Computed values

Ir6TeS3 in R3, no. 146 was studied in r²SCAN (remark: doubtful: the cell and its end members may not have kept one structure), where its mixing enthalpy with respect to R32 Ir3Te2 and R32 Ir3S2 equals 28.07 meV/atom.